Within DFT (PBEsol), NbSn in Cmcm is found to have an electronic density of states near the Fermi level (within about 0.4 eV) of 0.566 states/eV per atom. Within HSE06 hybrid DFT, Mo4P3As5 in Cm is found to have an electronic density of states near the Fermi level (within about 0.4 eV) of 0.181 states/eV per atom. MgYAu2 in P6_3/mmc was studied in HSE06 hybrid DFT, where its electronic density of states near the Fermi level (within about 0.4 eV) equals 0.450 states/eV per atom. Within LDA (VWN), ZrNbAlC in P6_3mc is found to have an electronic density of states near the Fermi level (within about 0.4 eV) of 0.363 states/eV per atom. Within HISS, Mg9Zr3Zn2Cu22 in P31m (middle pair) is found to have an electronic density of states near the Fermi level (within about 0.4 eV) of 0.312 states/eV per atom. Substitutional Ga on the In site in Pd2InO4 in C2/c (1/4 substitution) was studied in DFT (PBEsol), where its electronic density of states near the Fermi level (within about 0.4 eV) equals 0.339 states/eV per atom. Neutral antisite Pd on the In sublattice in RhPdIn2 in P4/mmm (32-atom simulation cell) was studied in r²SCAN+SOC, where its electronic density of states near the Fermi level (within about 0.4 eV) equals 0.418 states/eV per atom. A neutral Co monovacancy (next to 10 Co and 2 Ir) in IrCo7 in Fm-3m (32-atom simulation cell) was studied in DFT (PBEsol), where its electronic density of states near the Fermi level (within about 0.4 eV) equals 1.327 states/eV per atom, its degree of spin polarisation around EF equals -39.93 %, its total magnetic moment per cell equals 44.91 μB and its highest spin moment of any atom equals 1.929 μB. Within HSE06 hybrid DFT, substitutional Pt on the Rh site in La2RhZn3 in Pmm2 (1/4 substitution) is found to have an electronic density of states near the Fermi level (within about 0.4 eV) of 0.615 states/eV per atom. Within LDA+SOC, La3YPo4 in Pm-3m is found to have an electronic density of states near the Fermi level (within about 0.4 eV) of 0.817 states/eV per atom. Within HSE06 hybrid DFT, neutral antisite Mn on the As sublattice (next to 3 Mn and 6 Nb) in NbMnAs in P-62m (27-atom simulation cell) (remark: not the ground state; doubtful: the cells may be in different spin or electronic states, so their differences needn't come from the stated change) is found to have an electronic density of states near the Fermi level (within about 0.4 eV) of 0.442 states/eV per atom, a degree of spin polarisation around EF of 5.20 % and a total magnetic moment per cell of 36.68 μB. Substitutional W on the Zr site in dizirconium silicide (Zr2Si) in I4/mcm (1/16 substitution) was studied in r²SCAN+SOC, where its electronic density of states near the Fermi level (within about 0.4 eV) equals 0.470 states/eV per atom.